Computed values

- MoTaS₃Te (#156): PBE+D3(BJ) ΔEf -0.80 eV/atom
- ordered AgCl₀.₅Br₀.₅ (#74), (001) in-plane biaxial strain of +3.6%: PET-MAD-S 1.6 (machine-learned potential) E_strain 6.209 meV atom⁻¹, average in-plane stress (tensile positive) 1.325 GPa